formula; symmetry; theory; result
TiAgSn; P6₃/mmc, #194; DFT (r2SCAN); "number of 5p electrons per tin atom in filled states 3.3; occupied Sn 5p band centre relative to E_F -3.46 eV"
Y9Mg3C2; P-3m1; DFT (r2SCAN); "number of 4d electrons per yttrium atom in filled states 2.1; occupied Y 4d band centre relative to E_F -1.27 eV; number of 2p electrons per carbon atom in filled states 3.4; occupied C 2p band centre relative to E_F -2.39 eV"
L21 LaAg₂In; -; DFT (r2SCAN); "number of 5s electrons per indium atom in filled states 1.3; occupied In 5s band centre relative to E_F -5.46 eV; number of 5p electrons per indium atom in filled states 2.4; occupied In 5p band centre relative to E_F -1.87 eV"
Tl3OAt; P63/mmc; r²SCAN+rVV10; "number of 6s electrons per thallium atom in filled states 1.7; VBM-referenced center of mass of the occupied Tl 6s partial DOS -4.30 eV; number of 6p electrons per thallium atom in filled states 0.9; VBM-referenced center of mass of the occupied Tl 6p partial DOS -3.01 eV; number of 2p electrons per oxygen atom in filled states 4.9; VBM-referenced center of mass of the occupied O 2p partial DOS -2.14 eV"
Cu₂HfTeSe₂; C2/m, #12; DFT (r2SCAN); "number of 3d electrons per copper atom in filled states 9.7; VBM-referenced center of mass of the occupied Cu 3d partial DOS -2.59 eV; number of 5d electrons per hafnium atom in filled states 2.9; number of 5s electrons per tellurium atom in filled states 1.8; VBM-referenced center of mass of the occupied Te 5s partial DOS -11.32 eV; number of 5p electrons per tellurium atom in filled states 4.4"
GdVO4; I41/a; DFT (r2SCAN); "number of 5d electrons per gadolinium atom in filled states 1.1; VBM-referenced center of mass of the occupied Gd 5d partial DOS -2.97 eV; number of 4f electrons per gadolinium atom in filled states 7.1; VBM-referenced center of mass of the occupied Gd 4f partial DOS -2.33 eV; number of 3d electrons per vanadium atom in filled states 2.9; VBM-referenced center of mass of the occupied V 3d partial DOS -3.27 eV"
NiGe(BO3)2; R-3; r²SCAN+U; "number of 3d electrons per nickel atom in filled states 8.2; VBM-referenced center of mass of the occupied Ni 3d partial DOS -2.18 eV; number of 4s electrons per germanium atom in filled states 0.6; VBM-referenced center of mass of the occupied Ge 4s partial DOS -8.75 eV; number of 4p electrons per germanium atom in filled states 1.0; VBM-referenced center of mass of the occupied Ge 4p partial DOS -5.71 eV"
MnRh₆Ga₅; Cmmm, #65; DFT (r2SCAN); "number of 4p electrons per gallium atom in filled states 2.1; occupied Ga 4p band centre relative to E_F -4.65 eV"
CdCN₃H₆I₃; Cc, #9; r²SCAN+rVV10; "number of 4d electrons per cadmium atom in filled states 10; VBM-referenced center of mass of the occupied Cd 4d partial DOS -7.57 eV; number of 2p electrons per carbon atom in filled states 1.8; VBM-referenced center of mass of the occupied C 2p partial DOS -7.10 eV; number of 2p electrons per nitrogen atom in filled states 4.2; VBM-referenced center of mass of the occupied N 2p partial DOS -6.00 eV"
B2 YIr; Pm-3m; DFT (r2SCAN); "number of 4d electrons per yttrium atom in filled states 2.1; occupied Y 4d band centre relative to E_F -2.95 eV; number of 5d electrons per iridium atom in filled states 8.1; occupied Ir 5d band centre relative to E_F -2.63 eV"
C₁₅H₁₅CuN₂O₆P; P1̄, #2; r²SCAN+rVV10; "number of 2p electrons per nitrogen atom in filled states 3.6; VBM-referenced center of mass of the occupied N 2p partial DOS -5.32 eV; number of 1s electrons per hydrogen atom in filled states 0.6; VBM-referenced center of mass of the occupied H 1s partial DOS -6.10 eV; number of 3d electrons per copper atom in filled states 9.2; VBM-referenced center of mass of the occupied Cu 3d partial DOS -1.90 eV"
CeCu6O8Br; Fm-3m; DFT (r2SCAN); "number of 5d electrons per cerium atom in filled states 1.3; occupied Ce 5d band centre relative to E_F -4.92 eV; number of 4f electrons per cerium atom in filled states 0.9; occupied Ce 4f band centre relative to E_F -2.29 eV; number of 3d electrons per copper atom in filled states 9.2; occupied Cu 3d band centre relative to E_F -2.85 eV"